DFT results

Compound; Space group; System; Functional; Electronic density of states near the Fermi level (within about 0.2 eV) [states/eV per atom]; Average in-plane stress (tensile positive) [GPa]
Nb2Ti3N5; Immm; -1% biaxial strain in the (001) plane; r2SCAN; 0.430; -5.338